Calculated properties

Q: What does PBEsol ΔSCF on r2SCAN+rVV10 geometries give for an O atom (in C2HF3O2; bonded to H and C) of reacted CF3COOH (turned into C3H4F3O2 (with CH3 from the slab, on Si)) on α-cristobalite SiO2(101) with 2.4 OSiMe3 and 2.4 OH per nm² (coverage 0.61 per nm²) (remark: its lab check passed, but had no case like this; one of several forms of this termination; other products may be lower)?
A: The O 1s binding energy (referenced to the vacuum level of the adsorbate-free surface, calibrated to one measured line) is 538.36 eV and the O 1s binding energy shift relative to the substrate peak is 1.14 eV.